{"formula": "amorphous phase of GeSe2", "case": "one Kr atom, at the TS, bottleneck of one cell, d(center–nearest atom) = 2.32 Å in the unperturbed host, guest–host d_min = 3.37 Å for Kr···Se", "xc": "r2SCAN+rVV10", "remark": "a learned potential made the glass", "harmonic wavenumber of the guest with the glass held still (highest mode) [cm-1]": 110, "harmonic wavenumber of the guest with the glass held still (2nd highest mode) [cm-1]": 70}
{"formula": "wurtzite GaN", "sg": "P63mc", "case": "Ge on Ga's site next to a vacancy of N, net spin 1 μB at charge +1 and 0 μB at charge 0", "xc": "DFT-r2SCAN", "remark": "such values missed their lab check", "emission width at 0 K (hole capture at charge 0) [eV]": 0.37}
{"formula": "gaseous GaMe2Cl", "case": "name: chlorodimethylgallium", "xc": "binary-encounter-Bethe (BEB) theory on G0W0 levels//ωB97X-D3(BJ)", "remark": "this method missed its lab check", "peak total electron-impact ionization cross section [Å²]": 12.9}
{"formula": "Ti–O bond cleavage in Ti(OH)3-OTi(OH)3 (a cluster model of TiO2) by HF in aqueous solution", "case": "with 4 extra explicit water molecules and 1 M etchant, route where the new group first attaches to the metal", "xc": "ωB97M-V/C-PCM//B3LYP-D4", "remark": "this method missed its lab check; the metal has fewer neighbors than in many solids, so may react far more easily than its film; the metal may hold too few waters; ωB97M-V's barriers on metals are below measured ones; forms with a further bridge, which can be much lower, were left out", "Gibbs energy barrier at 25 °C (largest rise from the reactants or any minimum reached first) [kJ/mol]": 51.9, "log10 of the Eyring rate per bond in s⁻¹ (25 °C, 1 mol/L of etchant)": 3.7}
{"formula": "bare Cu(100)", "case": "ordered monolayer of the phosphonic acid C6H2F5O3P (R-PO(OH)2 → RPO3H* + ½ H2, R = pentafluorophenyl)", "xc": "rev-vdW-DF2", "remark": "this kind of calculation missed its lab check", "packing density with the lowest energy per molecule (out of 2.63, 3.16 and 3.94) [molecules/nm²]": 3.94}
{"formula": "SiH3CH3 adsorbed on the Cp-precovered, Ni/Si-terminated NiSi(111) surface (1.9 Cp/nm²)", "case": "supercell area of 1.54 nm²", "xc": "optB88-vdW//rev-vdW-DF2", "remark": "the same calculation in rev-vdW-DF2 missed its lab check on clean surfaces; an adsorbed state may be short-lived; the clean surface's cell may differ in width", "change in adsorption energy from the clean surface (positive if weaker) [eV]": -0.11}
{"formula": "fluorinated m-HfO2(001), 7.6 bridging F nm⁻², after an uptake of 7.6 HF nm⁻²", "case": "removal of one surface atom as HfF4(g), 1.05 nm² supercell", "xc": "r2SCAN+rVV10", "remark": "not checked against measurements; a rebuilt layer, which a real surface needn't reach; an upper bound; the starting surface has a lower form", "removal energy (at the easiest site found, with any ligands taken from the surface) [eV]": 4.92}
{"formula": "Mo", "sg": "Im-3m, #229", "case": "ordered alloy with Cd substituting for 1 of 16 Mo atoms, Mo15Cd (Pm-3m), neutral cell, [100] uniaxial tension with lateral and shear stresses relaxed", "xc": "DFT-PBEsol", "remark": "not checked against measurements; earlier instabilities weren't tested", "ideal tensile strength (first peak of the true stress) [GPa]": 22.1, "engineering tensile strain at the peak stress [%]": 11.2, "change in the ideal tensile strength from the pure host's [%]": -26.7}
{"formula": "atomic H adsorbate on Al-terminated RuAl(100) with a preadsorbed H density of 11.2 per nm²", "case": "supercell area of 1.61 nm²", "xc": "rev-vdW-DF2", "net Bader charge on the adsorbate [e]": -0.68, "work function change on adsorption [eV]": 0.22, "highest harmonic wavenumber of the adsorbate [cm-1]": 1830}
{"formula": "cyclo[C(CHCH2)CHCHCHCH]* ⟶ cyclo[C(CHCH2)CCHCHCH]* + H* on NiAl(100) with Al termination", "xc": "optB88-vdW//rev-vdW-DF2", "remark": "the same calculation in rev-vdW-DF2 missed its lab check", "activation barrier from the adsorbed reactant [eV]": 2.01}
{"formula": "amorphous Ga-Zn oxide (Ga:Zn = 1:2)", "case": "O atom (neighbours Zn at 1.95 Å (which has 4 O), Zn at 1.98 Å (4 O), Zn at 2.01 Å (4 O), Zn at 2.02 Å (3 O); 3.26 Å from the defect) at an O vacancy (charge 0; the missing O was bonded to 4 Zn; nearest metals Zn at 1.5 Å, Zn at 1.6 Å, Zn at 1.9 Å, Zn at 2.2 Å and Zn at 3.1 Å), 1 eV broadening, energy scale calibrated to ZnO's measured peak", "xc": "r2SCAN with a full core hole", "remark": "not checked against measurements; a learned potential made the glass", "peak cross-section of the O K-edge absorption (1st of 2 peaks) [Mb]": 1.02, "peak cross-section of the O K-edge absorption (2nd of 2 peaks) [Mb]": 0.51}
{"formula": "TiN/o-Hf0.5Zr0.5O2/TiN stack in short circuit ((001)-oriented Pca2_1 film, Ti-terminated (111) electrodes)", "case": "8 cation planes (ordered alloy), rock-salt TiN under strain to fit the film, abrupt single-domain interfaces, polarization taken relative to cubic fluorite, Mo for the metal of the electrode's first plane at the top interface, polarized toward the top interface", "xc": "r2SCAN+rVV10", "remark": "not checked against measurements", "out-of-plane zero-field polarization of the structure in the film's middle (counted from cubic fluorite) [μC/cm²]": 62.5, "electric displacement field in the film's middle [μC/cm²]": 65.1, "out-of-plane strain in the film's middle (relative to the bulk at the same in-plane lattice) [%]": -0.3, "mean out-of-plane polar cation-anion offset in the bulk [Å]": 0.29}
{"formula": "rock salt ZnS with Mg on 41.7% of the cation sites", "case": "stress-free, one quasi-random Zn28Mg20S48 cell", "xc": "DFT (LDA)", "remark": "not checked against measurements", "lattice constant a [Å]": 5.038}
{"formula": "RhAl(110)/FE-ZrO2(001) (Pca2_1)/RhAl(110) junction at zero bias (short circuit)", "case": "8 cation planes thick, CsCl-type RhAl strained to fit the film, abrupt single-domain model, polarization counted from cubic fluorite, polarized from bottom to top, with one O moved from the film's outermost layer into the electrode at the top interface, one per 80 Å², neutral cell", "xc": "RPBE on r2SCAN+rVV10 geometries", "remark": "the same calculation in r2SCAN+rVV10 missed its lab check; an electrode reconstructed; the defect may be spread over several sites; includes a slide or shear of the stack", "energy to move that O into the electrode [eV]": 2.82}
{"formula": "amorphous WO3", "case": "reaction W-O + HBr → W-Br + H-O of one molecule with one W-O bond, at one 1.7 Å bond picked for a low transition state, with the attacked W bonded to 5 O, and the leaving O to 1 W", "xc": "r2SCAN+rVV10", "remark": "a learned potential made the glass; its cells are open ones, with large voids", "theoretical gap of the cell at Γ (before the molecule comes) [eV]": 2.69, "theoretical gap of the cell at Γ (with the molecule beside it, before it reacts) [eV]": 2.68}
{"formula": "In2O3 (amorphous)", "case": "In atom (bonded to 5 O; 2.58 Å from the defect) at interstitial H (charge -1; as a hydroxyl; nearest metals In at 2.5 Å, In at 2.6 Å, In at 2.6 Å, In at 2.7 Å and In at 3.0 Å)", "xc": "DFT-r2SCAN", "remark": "not checked against measurements; a learned potential made the glass; it may ionize in a larger cell; metals trap two of the electrons, and in HSE06 such forms are almost never as stable as charge +1; includes a lasting rearrangement of the glass; without the cell's charged background, about 0.2 eV higher per unit of positive charge; with the core hole its sign may differ", "initial-state In 1s binding-energy shift (relative to its element's mean in the defect-free film) [eV]": 0.19, "initial-state In 1s binding-energy shift (relative to the same atom without the defect) [eV]": 0.03}
{"formula": "cubic GaAs", "case": "O_As-Sn_Ga associate, charge +1, spin 1/2, about C3v symmetry, nucleus: Ga with 4 As at 2.45 to 2.46 Å, 8.11 Å from the atom with the most spin, mean of 3 alike", "xc": "r2SCAN on HSE06 geometries", "remark": "this charge is never the stable one; the isotropic part lacks core polarization; in a test radical the isotropic part was over 25% off the all-electron value", "isotropic ⁶⁹Ga hyperfine coupling a [MHz]": 11.8, "axial ⁶⁹Ga hyperfine coupling b (A∥ = a + 2b) [MHz]": 1.74}
{"formula": "a 2-atom Cu cluster on bare IrO2(110)", "case": "lowest flat-lying form", "xc": "r2SCAN+rVV10", "remark": "the thin slab distorts", "shortest Cu-Cu distance within the cluster [Å]": 2.46, "shortest distance to a surface O atom [Å]": 1.93, "net Bader charge on the cluster [e]": 0.94, "net Hirshfeld spin moment on the cluster [μB]": 0.0, "adhesion energy against the free cluster frozen in this shape (positive if bound) [eV]": 5.58}
{"formula": "alpha-Al2O3", "case": "Mo_i center, μ_tot(q = +2) = 2 μB, μ_tot(q = +1) = 1 μB", "xc": "DFT-HSE06", "remark": "such values missed their lab check", "emission width at 0 K (electron capture at charge +2) [eV]": 0.74, "emission width at 0 K (hole capture at charge +1) [eV]": 0.75}
{"formula": "rhombohedral AlLaO3", "case": "Ti_Al center, charge +1, atom: Al with 6 O at 1.88 to 1.91 Å, 3.8 Å from the defect", "xc": "PBEsol ΔSCF on r2SCAN geometries", "remark": "such values missed their lab check, which had only other elements", "core-level Al 2p binding-energy shift (relative to the perfect crystal) [eV]": 0.09}
{"formula": "amorphous HfO2 on monolayer WSe2", "case": "O atom (bonded to 2 Hf at 1.95 to 1.99 Å with an angle of 108°; 4.0 Å from the defect's centre; 0.8 Å into the amorphous HfO2 from the interface) at a Se vacancy with added 2 H (charge -1; spin moment 1 μB; 2.0 Å into the monolayer WSe2 from the interface) in a stack", "xc": "PBEsol ΔSCF on HSE06+D3(BJ) geometries", "remark": "atoms' shifts narrowly missed their lab check; one small model of the interface", "initial-state part of the O 1s shift (relative to the mean line inside the amorphous HfO2 without the defect) [eV]": -0.43, "final-state (screening) part of the O 1s shift (relative to the mean line inside the amorphous HfO2 without the defect) [eV]": -0.19}
{"formula": "loss of SiH3 from adsorbed SiH3N(CH3)2, giving N(CH3)2* and SiH3*, on Si-terminated CoSi2(111) already carrying 6.3 CH2CHCH2 per nm²", "case": "supercell area of 1.12 nm²", "xc": "rev-vdW-DF2", "remark": "the barrier may be too high, as the path starts above the reactants' lowest state; the surface itself rearranges; the layer rearranges into a higher form than its reference, and a lower one may exist; the search may have missed a lower arrangement of the layer; the barrier may be too low, as DFT didn't follow the whole path; a lower path may have been missed", "N-Si distance in the transition state (breaking bond) [Å]": 2.32, "magnitude of the transition state's imaginary frequency (rigid slab) [cm-1]": 85, "net Bader charge on the adsorbate in the transition state [e]": -0.36, "zero-point correction to the forward barrier [eV]": 0.10}
{"formula": "unsupported (001) nanosheet comprising 6 cationic layers of antipolar Pbca-Hf0.5Zr0.5O2", "case": "indexed on a 10.0 × 5.2 × 5.1 Å cell, Hf and Zr in alternate planes, bare, doped with 2 N for O and 1 O vacancy per 53 Å² cell, dopants in the outermost cation layer", "xc": "one-shot HSE06 on r2SCAN+rVV10 orbitals and geometries", "remark": "the same calculation in r2SCAN+rVV10 missed its lab check; includes a lasting rearrangement of the host; the doped film is only metastable with the dopants in the middle; includes a lasting rearrangement of the host with the dopants in the middle; includes a rearrangement of a face with the dopants in the middle", "segregation energy from the film's middle (negative if favorable) [eV per N]": -0.391}
{"formula": "gaseous [InF3]2", "case": "name: indium trifluoride dimer", "xc": "binary-encounter-Bethe (BEB) theory on G0W0 levels//ωB97X-D3(BJ)", "remark": "not checked against measurements", "electron-impact ionization rate coefficient (Maxwellian electrons, kT = 2 eV) [m³/s]": 4e-17, "electron-impact ionization rate coefficient (Maxwellian electrons, kT = 3 eV) [m³/s]": 6.6e-16, "electron-impact ionization rate coefficient (Maxwellian electrons, kT = 5 eV) [m³/s]": 7.4e-15, "electron-impact ionization rate coefficient (Maxwellian electrons, kT = 10 eV) [m³/s]": 5.8e-14}
{"formula": "hydroxylated α-cristobalite SiO2(101) with 4.9 single silanols per nm²", "case": "reaction O-Mn(C5H5)* + H2S → O-Mn(SH)* + CpH (co-reactant's ligand exchange; following O-H* + MnCp2 → O-Mn(C5H5)* + CpH; the grafted Mn is bonded to one O and one OH of the surface), 1.63 nm² supercell", "xc": "transition-state theory on HSE06-D3(BJ)//r2SCAN+rVV10", "remark": "r2SCAN+rVV10 missed its lab check on barriers; the reference surface isn't in its lowest form; the reference surface relaxed to a lower form", "log10 of the rate of crossing the barrier in s⁻¹ (from the gas at 1 Torr, per free site, 100 °C)": 4.1, "log10 of the rate of crossing the barrier in s⁻¹ (from the gas at 1 Torr, per free site, 200 °C)": 3.7, "log10 of the rate of crossing the barrier in s⁻¹ (from the gas at 1 Torr, per free site, 300 °C)": 3.4, "log10 of the rate of crossing the barrier in s⁻¹ (from the gas at 1 Torr, per free site, 400 °C)": 3.3, "log10 of the rate constant of crossing the barrier in s⁻¹ (from the adsorbed state, 100 °C)": 8.2, "log10 of the rate constant of crossing the barrier in s⁻¹ (from the adsorbed state, 200 °C)": 9.0}
{"formula": "amorphous oxide with a metal composition of In:Ga:Zn = 5:1:6", "case": "Zn atom (bonded to 5 O; to 4 O without the defect; 2.73 Å from the defect) at an O vacancy holding two H (charge +2; as one H on metal and a hydroxyl; the missing O was bonded to 1 In and 2 Zn; nearest metals Zn at 1.9 Å, Zn at 2.0 Å, In at 2.2 Å, Zn at 2.7 Å and Zn at 3.1 Å)", "xc": "DFT-r2SCAN", "remark": "not checked against measurements; a learned potential made the glass; without the cell's charged background, about 0.2 eV higher per unit of positive charge; with the core hole its sign may differ", "initial-state Zn 1s binding-energy shift (relative to its element's mean in the defect-free film) [eV]": -0.61, "initial-state Zn 1s binding-energy shift (relative to the same atom without the defect) [eV]": -0.57}
{"formula": "the aqueous cleavage of the Si-O bond of Si(OSiH3)F2-OSiH3 (a cluster model of SiO2) by acid hydrolysis with H3O⁺", "case": "2 further explicit waters, etchant at 1 mol/L, associative path", "xc": "DLPNO-CCSD(T)/CBS//B3LYP-D4 plus ωB97M-V/SMD solvation", "remark": "this method missed its lab check; probably too high, as the hydronium must stay beside the bond", "Gibbs energy of the third transition state relative to the separated reactants (Si-O breaks and H transfer, 25 °C) [kJ/mol]": 91.8, "Gibbs energy of the product complex relative to the separated reactants (25 °C) [kJ/mol]": 53.9}
{"formula": "a-InGaZnO4 (6.9 OH/nm²)", "case": "band of the rock of CH3 bonded to C (mixed with the twist of CH2 bonded to C and Zn; the lower in wavenumber of 2 such; 2 modes per cell) at the reacting site after the step O-H* + ZnEt2 → O-ZnEt* + C2H6, 1.2 nm² surface cell", "xc": "DFT-PBEsol", "remark": "not checked against measurements; one small patch, and a learned potential made the glass; the product may have lower forms; rough, from few k-points", "infrared intensity (per cell, summed over both in-plane directions) [km/mol]": 8.2}
{"formula": "reaction Cu(hfac)2(g) + [AlCl3]2(g) + 21/2 H2(g) → CuAl(s) + Al(hfac)Cl2(g) + CH3CCH(g) + C2H4(g) + 4 HCl(g) + 2 H2O(g) + 6 HF(g)", "case": "hfac: hexafluoroacetylacetonate", "xc": "ωB97M(2) with measured sublimation enthalpies and rev-vdW-DF2's formation energy of the solid", "remark": "the same calculation in ωB97M-V missed its lab check", "reaction enthalpy at 298 K [eV]": -0.65}
{"formula": "C", "sg": "Fd-3m, #227", "case": "H interstitial at the 90° Shockley partial dislocation, Burgers vector 1/6⟨112⟩, line along ⟨110⟩, glide plane (111), core structure: glide set, with the double-period reconstruction, one defect per 10.1 Å of line", "xc": "DFT-r2SCAN", "remark": "this method missed its lab check in Si", "binding energy to the dislocation (positive if they attract, charge 0) [eV]": 2.89, "binding energy to the dislocation (positive if they attract, charge +1) [eV]": 2.41, "binding energy to the dislocation (positive if they attract, charge -1) [eV]": 3.40}
{"formula": "amorphous In-Ga oxide (In:Ga = 2:1)", "case": "O atom (bonded to 3 In and 1 Ga; 3.33 Å from the defect) at interstitial H (charge -1; as H on metal; nearest metals In at 1.9 Å, In at 2.0 Å, In at 2.3 Å, Ga at 3.2 Å and In at 3.3 Å)", "xc": "HSE06 on r2SCAN geometries", "remark": "such values missed their lab check; a learned potential made the glass; usually not the lowest form at this charge", "quadrupole coupling C_Q of ¹⁷O [MHz]": -2.77}
{"formula": "zirconium on the aluminum site near the interface of a-ZrO2 on a-Al2O3", "case": "site in the amorphous Al2O3 film, 0.8 Å off interface 1, CN = 5 (O)", "xc": "DFT-r2SCAN", "remark": "one site in one model; shallow levels aren't counted; includes a wider rearrangement of the stack", "stable charge with the Fermi level at the VBM of amorphous ZrO2 [e]": 1, "stable charge with the Fermi level at the CBM of amorphous ZrO2 [e]": -1}